Calculated properties

Crystal, Case, Theory, Remark, Principal ³⁵Cl hyperfine value (smallest in size) [MHz], Principal ³⁵Cl hyperfine value (middle in size) [MHz], Principal ³⁵Cl hyperfine value (largest in size) [MHz]
4H-carborundum, "P–Cl complex (P_Si–Cl_C), 4H polytype, charge -1, spin 1/2, on the hexagonal site of C and the quasi-cubic site of Si, about C1 symmetry, nucleus: Cl with 2 Si at 2.11 to 2.41 Å, part of the defect, 2.41 Å from the atom with the most spin", hybrid DFT (HSE06), the isotropic part lacks core polarization; in a test radical the isotropic part was over 25% off the all-electron value, 25.4, 25.6, 34.8